| Crystal | Symmetry | Method | Remark | Mixing enthalpy with respect to P4/mmm MnPd and P4/mmm MnNi [meV atom⁻¹] |
|---|---|---|---|---|
| Mn₂NiPd | P4/mmm, no. 123 | BEEF-vdW | doubtful: it includes the strain energy of another functional's geometry | 50.73 |